{"formula": "Ca2Cu5Ga5", "sg": "Pmmm, no. 47", "xc": "r2SCAN", "plasma energy [eV]": 5.16, "rms electron group velocity at E_F [×10⁵ m/s]": 7.32, "λ × ρ_0 [×10⁻¹⁶ Ω m²]": 14.7, "plasma frequency along the direction where it is lowest [eV]": 4.50, "largest principal plasma frequency [eV]": 6.21, "electrical resistivity times electron mean free path (ρ·λ) for transport along the best axis [×10⁻¹⁶ Ω m²]": 11.5}